Calculations on Zr₂CoNi₃Ge₃ in Amm2, #38 with DFT (PBEsol) yield a density of states within about 0.4 eV of the Fermi level of 0.672 states/eV per atom.